We ran DD-r²SCANH on B1 N1 in P6_3/mmc and found that its offset of the lowest direct gap above the band gap computed with DD-r²SCANH is 0.74 eV.
We ran DD-r²SCANH with spin-orbit coupling on Ca1 I1 O2 Sb1 in P2_1/m and found that its offset of the lowest direct gap above the band gap computed with DD-r²SCANH is 0.56 eV.
We ran DD-r²SCANH with spin-orbit coupling on Ca1 O6 Te1 Zr1 in P312 and found that its offset of the lowest direct gap above the band gap computed with DD-r²SCANH is 0.20 eV.
When vaterite-type YBO3 in C2/c is calculated with DD-r²SCANH with spin-orbit coupling, the offset of the lowest direct gap above the band gap computed with DD-r²SCANH is 0.02 eV.